Compound & Space group & Case & Functional & Remark & Result \\
\hline
DyAlO3 & Pnma & (001) surface, 10.3 Å film & DFT-PBEsol & doubtful & CBM depth below vacuum 4.69 eV \\
Cd₂HgZn₂S₅ & Cm, monoclinic & (010) face, 6.0 Å slab & DFT-HSE06 & - & calculated lowest direct bandgap 2.669 eV \\
CaO2 & Immm & (001) surface, 11.4 Å film & HSEsol & - & calculated lowest direct bandgap 4.071 eV \\
MgCd₃Se₄ & P4̄3m, cubic & - & DFT (LDA) & - & formation enthalpy -0.72 eV/atom \\
Pb₄SnS₅ & C2/m, monoclinic & - & DFT-r2SCAN & - & formation enthalpy -0.63 eV/atom \\
Au3Ag2In4 & P3m1 & (11-20) surface, 9.0 Å film & DFT-HSE06 & doubtful: it includes the strain energy of another functional's geometry & specific surface energy 0.67 J/m² \\
Hf₃ZrBi₂As₂ & P3m1, trigonal & - & OFR2 & - & D(E) averaged from about 0.4 eV below to about 0.4 eV above EF 0.321 states/eV per atom \\
Ba₂Sr₂Au₄As₃P & C2, monoclinic & - & DFT-PBEsol & doubtful: it relaxed to a cell whose proportions differ from the given one's by over 8% & D(E) averaged from about 0.4 eV below to about 0.4 eV above EF 0.265 states/eV per atom; mixing energy relative to BaSrAu₂P₂ and BaSrAu₂As₂ in the I4̄m2 structure 1.206 meV atom⁻¹ \\